DFT results

Al2Ga3N6Sc (space group Cm, #8), point defect V_{N}^0 (next to 2 Al and 2 Ga), 36-atom cell
functional: PBEsol
calculated widest gap near the Fermi level: 2.008 eV
calculated gap between filled and empty levels: 0.000 eV